First-principles data

(11-20) Al1 C2 Cr4 In1 surface (P-6m2, no. 187), d_slab = 7.2 Å | r2SCAN (remark: doubtful) | density of states within about 0.2 eV of the Fermi energy: 0.540 states/eV per atom | spin polarization P close to the Fermi level: 41.85 % | maximum spin magnetic moment on a single atom: 2.989 μ_B
(010) Rh2 Si1 surface (Pnma, no. 62), d_slab = 7.8 Å | SCAN+rVV10 | work function φ: 4.9 eV
BaRa3F8 (Pm-3m) | r2SCAN | electron effective mass m*: 0.46 m_e
(110) Au3 Ca2 Sr1 surface (P4/mmm, no. 123), d_slab = 12.9 Å | r2SCAN+SOC | work function φ: 2.8 eV